Compound	Space group	Case	Method	Mean outward shift of the defect site's first shell of neighbours [Å]	Largest shift of a host atom [Å]
In5GaPAs5	No. 156	neutral As vacancy (site 5 of 5), 36 atoms per supercell	r²SCAN	-0.318	0.366
Mg3HgO4	Cmmm	neutral Hg-on-Mg antisite (site 1 of 2), 32-atom cell	GGA-PBE	0.185	0.199